Calculated properties

HISS+SOC run on (010) monoclinic Cu1 In1 Se3 Sr1 surface (P21/m), 6.1 Å thin film finished: conduction band minimum below the vacuum level = 3.14 eV
DFT-r2SCAN run on monoclinic Al1 In1 Pd3 Pt3 (C2/m) finished: atomic volume = 15.4 Å3/atom
DFT-r2SCAN run on (010) monoclinic Ca2 In1 Ir2 Sn3 surface (Cm), 10.8 Å thin film finished: average nearest-neighbor distance = 2.755 Å, z_max − z_min of the slab's atomic positions = 8.997 Å, closest atom–atom distance = 2.626 Å
DFT-r2SCAN run on Ru4Pt3 (I4/mmm), neutral Ru vacancy (site 2 of 2), 35-atom cell finished: electronic density of states near the Fermi level (within about 0.4 eV) = 0.935 states/eV per atom
DFT-PBEsol run on (110) tetragonal Al5 Co2 Ir1 Ni2 surface (P4mm), 6.1 Å thin film finished: electron work function = 4.93 eV
DFT-HSE06 run on (11-20) trigonal Bi1 Cl6 Co1 Rb1 surface (P312), 6.7 Å thin film finished: conduction band minimum below the vacuum level = 3.51 eV
DFT (LDA) run on monoclinic ruthenium diselenide (RuSe2) (C2/m) finished: computed smallest direct gap = 0.289 eV
DFT-r2SCAN run on hexagonal Ge3 O1 Y5 (P63/mcm), La-on-Y substitution (La_Y) (8-fold site), site fraction 1/20 finished: electronic density of states near the Fermi level (within about 0.4 eV) = 0.381 states/eV per atom
PET-OMat-S (machine-learned potential) run on MnFe3Pt2Al6 (I4mm) finished: G_Hill = 73.15 GPa, modulus of elasticity (Hill average) = 191.7 GPa, frequency of the highest optical mode at Γ in the computed cell = 378.2 cm-1, formation energy referenced to the P4/mmm phases of Fe2PtAl3 and Mn2PtAl3 = 5.027 meV atom⁻¹, Poisson's ratio from the Hill-averaged bulk and shear moduli = 0.311, isotropic aggregate V_P = 5.641 km s⁻¹
DFT-HSE06 run on orthorhombic Pd12 Sr1 (Immm), Cd-on-Pd substitution (Cd_Pd) (site 2 of 3), site fraction 1/24 finished: energy of substitution = -1.64 eV
DFT-r2SCAN run on (100) tetragonal Bi1 La1 Ni2 Sb1 surface (P4/nmm), 4.5 Å thin film finished: electronic density of states near the Fermi level (within about 0.2 eV) = 0.626 states/eV per atom
WC run on sulphotsumoite (Bi3Te2S), Li-on-Bi substitution (Li_Bi) (next to 6 Te), site fraction 1/18 finished: computed largest E_g near the Fermi energy = 0.245 eV, computed occupied-unoccupied gap = 0.000 eV
DFT-PBEsol run on tetragonal In3 Sc12 Zr1 (P4/mmm), Zn-on-In substitution (Zn_In) (site 2 of 2), site fraction 1/6 finished: electronic density of states near the Fermi level (within about 0.4 eV) = 1.364 states/eV per atom
PET-OMat-S (machine-learned potential) run on K2TlBr3 (Immm) finished: atomic volume = 38.1 Å3/atom
DFT-r2SCAN run on Y4SiAs2Se (I-4m2), Bi substituting for Se, 1 in 8 finished: unit-cell edge length a = 5.837 Å, lattice parameter c = 11.68 Å, average nearest-neighbor distance at the 6-coordinate dopant site = 3.001 Å, relative change in volume per atom = 0.997 %
DFT-r2SCAN run on (10-10) hexagonal Al6 Fe1 Ge2 surface (P-62m), 5.8 Å thin film finished: specific surface energy = 0.77 J m⁻²
DFT-PBEsol run on triclinic Al1 Ca2 Cr1 F10 (P-1) finished: max. atomic spin moment m_s = 2.314 μ_B, formation energy referenced to the C2/c phases of CaCrF5 and CaAlF5 = 1.387 meV atom⁻¹
DFT-r2SCAN run on Mn2IrN (P-6m2), (11-20) surface, 4.0 Å film (remark: doubtful: the cells may be in different spin or electronic states, so their differences needn't come from the stated change) finished: net magnetic moment μ = 1.85 μ_B/atom
DFT-HSE06 run on (10-11) hexagonal Ge6 Hf1 Ni6 surface (P6/mmm), 7.6 Å thin film finished: electron work function = 4.70 eV
DFT-PBEsol run on (100) tetragonal ordered ZnSn0.5Si0.5As2 surface (I-42m), 8.5 Å thin film finished: ionization energy = 4.92 eV
DFT-PBEsol run on Al3 Dy1, (111) thin film, ~7 Å thick, outermost Dy replaced by Sc (remark: doubtful) finished: net magnetic moment μ = 0.40 μ_B/atom
SevenNet-0 (machine-learned potential) run on monoclinic Mg2 Pb1 Pd8 Sn3 Y2 (Cm) finished: atomic volume = 18.9 Å3/atom
PET-MAD-S 1.6 (machine-learned potential) run on cubic barium silicofluoride (BaSiF6) (Fm-3m) finished: bulk modulus = 53 GPa
DFT-PBEsol run on rhombohedral Au1 Ni3 Pt1 Sc1 (R3m) finished: bulk modulus = 192 GPa